Simulation summary

We ran LDA against the same structure on hexagonal HfIrSn in P-62m (compare: structure) and found that its LDA energy relative to the lower-energy structure reported for its trial is -10 meV atom⁻¹.

When beta-Li3N in P63/mmc (compare: structure) is calculated with LDA against the same structure, the LDA energy relative to the lower-energy structure reported for its trial is -15 meV atom⁻¹.